Manganese at the gallium position (Mn_Ga) in ZnInGaO4 (IGZO) [R3m] (ordered model, neutral, 4 unpaired electrons) was studied in HSE06, where its manganese–oxygen distance for the 2 closest oxygen neighbors equals 1.91 angstrom, its radial force constant kr between Mn and each of its 2 nearest O neighbours equals 7.4 eV/Å², its 3rd to 5th shortest Mn–O interatomic distance equals 1.97 angstrom and its spring constant for stretching between manganese and the 3rd to 5th closest oxygen atoms equals 4.5 eV/Å².